Calculated properties

- (0001)-oriented β-Si3N4 with surface concentrations of 6.0 × 10¹⁴ NH2/cm² and 6.0 × 10¹⁴ NH/cm², C atom (in C2CoNO3; bonded to O and Co; one of 2 alike) of the adsorbed product of the step Co(CO)3(NO) → Co(CO)2(NO)* + CO, surface coverage 0.67 nm⁻²: r2SCAN on r2SCAN+rVV10 geometries (remark: the product may have lower forms) Bader charge of C (ground state) 0.94 e
- bare (111)-oriented iridium surface, C atom (in CO; bonded to O, and to Ir of the surface) of the adsorbed product of the step W(CO)6 → W(CO)5* + CO*, surface coverage 0.98 nm⁻²: r2SCAN on r2SCAN+rVV10 geometries (remark: the product may have lower forms) Bader charge of C (ground state) 1.00 e, Bader charge of C (with the core hole, counting its charge) 0.30 e, adsorbate's gain of Bader electrons with the core hole (which overstates the charge transfer) 1.13
- 4H-CSi, scandium-chlorine pair (Sc_Si–Cl_C), 4H stacking, q = 0, on lattice sites C (4 × Si, d = 1.89 Å) and Si (4 × C, d = 1.88–1.89 Å): r2SCAN Bader charge of C (mean over 2 atoms 2.4 Å from the defect's centre) -2.62 e, Bader charge of C (one atom 2.5 Å from the defect's centre) -2.63 e, Bader charge of Si (mean over 2 atoms 2.9 Å from the defect's centre) 2.70 e, Bader charge of Si (one atom 3.3 Å from the defect's centre) 1.94 e, Bader charge of C (one atom 3.4 Å from the defect's centre, the lower in value of 2 sorts there) -2.81 e, Bader charge of C (mean over 3 atoms 3.4 Å from the defect's centre, the higher in value of 2 sorts there) -2.75 e
- F-covered Si(100)-p(2×1) with all dimers doubly occupied (one F per dimer Si), C atom (in CH2O2; bonded to H and 2 O, and to Si of the surface) of reacted HCOOH (inserted into a surface Si-Si bond), surface coverage 0.85 nm⁻²: r2SCAN on r2SCAN+rVV10 geometries (remark: other products may be lower) Bader charge of C (ground state) 0.46 e, Bader charge of C (with the core hole, counting its charge) -0.25 e, adsorbate's gain of Bader electrons with the core hole (which overstates the charge transfer) 0.37
- bare (0001)-oriented ruthenium surface, C atom (bonded to H, 2 C and Hf; C-C 1.43 to 1.46 Å, C-Hf 2.38 Å) of intact adsorbed Hf(MeCp)2Me(OMe), surface coverage 0.63 nm⁻²: r2SCAN on r2SCAN+rVV10 geometries (remark: partly dissociated, with a bond stretched by over 18%; at best metastable, as a reacted form is lower) Bader charge of C (ground state) -0.34 e, Bader charge of C (with the core hole, counting its charge) -1.31 e, adsorbate's gain of Bader electrons with the core hole (which overstates the charge transfer) 0.71
- clean monoclinic HfO2(001) surface, C atom (in C5HF6O2; bonded to 3 F and C; C-F 1.32 to 1.41 Å, C-C 1.56 Å) of reacted hexafluoroacetylacetone (enol) (split into C5HF6O2 (on Hf and O) and H (on O)), surface coverage 0.95 nm⁻²: r2SCAN on r2SCAN+rVV10 geometries (remark: the surface is metastable, as it has a lower form; other products may be lower) Bader charge of C (ground state) 1.81 e
- hydroxyl-covered α-Al2O3(1-102) bearing 4.1 bridging and 4.1 terminal OH per nm², C atom (in C2H6Al; bonded to 3 H and Al, and to Al of the surface) of reacted AlMe3 (split into C2H6Al (on Al and O) and CH3 (on Al)), surface coverage 0.82 nm⁻²: r2SCAN on r2SCAN+rVV10 geometries (remark: other products may be lower) Bader charge of C (ground state) -0.93 e, Bader charge of C (with the core hole, counting its charge) -1.50 e, adsorbate's gain of Bader electrons with the core hole (which overstates the charge transfer) 0.16